compound & symmetry & functional & result \\
\hline
PbZn19Sn2S19 & P3m1 & r²SCAN & ρ$_{calc}$ 4.54 g cm⁻³; formation energy ΔE$_{cp}$ relative to the most competing phases 39 meV per atom; cohesive energy (E$_{coh}$) 3.15 eV/atom; density of states at the Fermi level 0.05 per eV per atom \\
GeNF & P2$_1$3, No. 198 & r2SCAN, of the electrons alone, at long wavelengths & n 1.987; Δn 0.000 \\
Pr6O8Se & P-31m & a symmetry test for piezoelectricity & abs(d$_{33}$) 0.0 pC/N; highest piezoelectric coupling k² for thickness-longitudinal vibration 0.0 %; maximum longitudinal piezoelectric coefficient d$_{33}$ 0.0 pC/N; maximum longitudinal piezoelectric stress coefficient 0.00 C/m²; maximum effective transverse piezoelectric coefficient e$_{31}$,f 0.00 C/m²; g$_{33}$,max 0 mV m/N \\
SiB$_2$O$_5$ & C2, No. 5 & r2SCAN+rVV10 & frequency of the softest optical mode at the Brillouin-zone center 64 cm⁻¹; max. Gamma-point phonon frequency (incl. LO/TO splitting) 1526 cm⁻¹ \\